Simulation summary

Q: What does r2SCAN meta-GGA give for the (100) TiSnO₃ surface (I4/m)?
A: The surface energy per unit area is 0.29 J/m².

Q: What does r2SCAN meta-GGA give for the (01-11) surface of Ac2O3 (P-3m1)?
A: The surface energy per unit area is 0.71 J/m².

Task: estimate the r2SCAN meta-GGA result for the (111) surface of Li3Mn3Sn2 (Pn-3m).
Answer: surface energy per unit area 0.86 J/m²

Q: What does r²SCAN+rVV10 give for the (011̄) LiBe₅NOF₁₂ surface (P1) (remark: perhaps lowered by a distortion)?
A: The surface energy per unit area is 0.55 J/m².

Q: What does r2SCAN meta-GGA give for the (101̄0) Zr₄CN₃ surface (P3̄m1)?
A: The surface energy per unit area is 2.02 J/m².

Task: estimate the r2SCAN meta-GGA result for the (110) Ba₄ScNb₃O₁₂ surface (Im3̄m).
Answer: surface energy per unit area 1.35 J/m²

Q: What does r2SCAN meta-GGA give for the (110) rutile CuF₂ surface (P4₂/mnm)?
A: The surface energy per unit area is 0.25 J/m².

Q: What does r2SCAN meta-GGA give for the (112) Ca₂AuIn₈ surface (P4/mmm)?
A: The surface energy per unit area is 0.57 J/m².

Q: What does r2SCAN meta-GGA give for the (0001) AgNbO₃ surface (R3̄)?
A: The surface energy per unit area is 0.43 J/m².

Task: estimate the r2SCAN meta-GGA result for the (11-20) surface of Co4Sn3Sb6S3 (R-3) (no spin) (remark: may be polar).
Answer: surface energy per unit area 0.92 J/m²

Q: What does r2SCAN meta-GGA give for the (110) surface of TaNb6Al (Pm-3)?
A: The surface energy per unit area is 2.56 J/m².

Q: What does r2SCAN meta-GGA give for the (110) surface of Cs2RbGaOS2 (P21/c)?
A: The surface energy per unit area is 0.25 J/m².

Task: estimate the DFT (PBEsol) result for the (221) TiPdSn surface (P4̄m2) (remark: may be polar).
Answer: surface energy per unit area 1.73 J/m²

Task: estimate the r2SCAN meta-GGA result for the (101̄) La₃Cu₃BiSb₃ surface (C2) (remark: may be polar).
Answer: surface energy per unit area 1.02 J/m²

Task: estimate the r2SCAN meta-GGA result for the (101̄1) Sc₃H₂S₂ surface (R3̄m).
Answer: surface energy per unit area 1.11 J/m²

Task: estimate the r²SCAN+rVV10 result for the (102) Pt₃Zn₂Ga surface (P4/mmm).
Answer: surface energy per unit area 1.62 J/m²

Task: estimate the r²SCAN+rVV10 result for the (041) CsPrGaPS₂ surface (Cmcm).
Answer: surface energy per unit area 0.50 J/m²

Task: estimate the r²SCAN+rVV10 result for the (101̄4) GaAs₃ surface (R3m).
Answer: surface energy per unit area 0.40 J/m²

Q: What does r2SCAN meta-GGA give for the (110) KSr₃Ta₄O₁₂ surface (P4/mmm)?
A: The surface energy per unit area is 1.26 J/m².

Task: estimate the r2SCAN meta-GGA result for the (011) LaBO₃ surface (Pnma).
Answer: surface energy per unit area 0.95 J/m²

Task: estimate the r2SCAN meta-GGA result for the (0001) PdAl₃O₆H₂ surface (P3̄m1).
Answer: surface energy per unit area 0.71 J/m²

Task: estimate the r²SCAN+rVV10 result for the (102) K₂InGaSn₄ surface (P2₁2₁2₁) (remark: may be polar).
Answer: surface energy per unit area 0.62 J/m²

Task: estimate the r²SCAN+rVV10 result for the (001) Nb₂Fe₂SnTe surface (P4̄m2) (treated as non-magnetic) (remark: may be polar).
Answer: surface energy per unit area 2.59 J/m²

Task: estimate the r2SCAN meta-GGA result for the (11-22) surface of SrSnTeO6 (P312).
Answer: surface energy per unit area 1.06 J/m²

Q: What does r2SCAN meta-GGA give for the (301̄) Cs₄GaAlSb₂Te₂ surface (C2)?
A: The surface energy per unit area is 0.14 J/m².

Task: estimate the r2SCAN meta-GGA result for the (110) surface of PdAsP (Cc).
Answer: surface energy per unit area 1.13 J/m²

Task: estimate the r²SCAN+rVV10 result for the (110) surface of AlBS3 (Cc) (remark: may be polar).
Answer: surface energy per unit area 0.50 J/m²

Task: estimate the r2SCAN meta-GGA result for the (101) Ca₄LaBiTa₂O₁₂ surface (P1).
Answer: surface energy per unit area 1.20 J/m²

Q: What does r2SCAN meta-GGA give for the (011) surface of Ca2Pd2Zn (Immm)?
A: The surface energy per unit area is 0.93 J/m².

Task: estimate the r2SCAN meta-GGA result for the (001) surface of Pt2Be2Tl (I4/mmm).
Answer: surface energy per unit area 0.33 J/m²

Q: What does r²SCAN+rVV10 give for the (102) MgBe₄Se₅ surface (P2₁)?
A: The surface energy per unit area is 0.60 J/m².

Q: What does r²SCAN+rVV10 give for the (221) cubic perovskite YRh₃B surface?
A: The surface energy per unit area is 2.66 J/m².